trigonal ZrHf2S6 (space group No. 162); rev-vdW-DF2; incompressibility 38 GPa